{"compound": "VHf₂C₃ (0 0 1)", "space_group": "No. 139", "system": "t_film = 13.3 Å", "method": "HSE12s", "remark": "doubtful: it includes the strain energy of another functional's geometry", "specific surface energy [J m-2]": 1.6}
{"compound": "ZrAgScSe₄", "space_group": "No. 74", "system": "Lu_{Sc} defect, site fraction 1/4", "method": "r2SCAN", "substitution energy E_sub [eV]": -0.3}
{"compound": "K₆O₂Se (112̄0)", "space_group": "No. 162", "system": "t_film = 10.3 Å", "method": "LDA", "ionization energy [eV]": 1.8}
{"compound": "Zn₃Mg₄", "space_group": "No. 148", "system": "Cu_{Mg} defect (next to 8 Mg and 6 Zn), site fraction 1/16", "method": "HSE06", "substitution energy E_sub [eV]": -0.3}
{"compound": "CuNi₃Co₆ (1 1 0)", "space_group": "No. 38", "system": "t_film = 7.6 Å", "method": "HSE06", "remark": "doubtful: it includes the strain energy of another functional's geometry", "specific surface energy [J m-2]": 1.9}
{"compound": "tungsten digermanide", "space_group": "No. 139", "system": "Pb_{W} defect, 20% Pb doping", "method": "OFR2", "mean density of states in a window of roughly ±0.4 eV centred on E_F [states/eV per atom]": 0.377}
{"compound": "ScMn3S4", "space_group": "Pm-3m", "method": "r2SCAN", "remark": "not the ground state", "K_0 [GPa]": 90}
{"compound": "Sr2ZrSnO6", "space_group": "P21/c", "system": "Bi substituting for Sn, 1 in 4", "method": "WC", "remark": "doubtful", "total magnetization of the cell [Bohr magnetons]": 0.109, "maximum local spin moment [Bohr magnetons]": 0.020}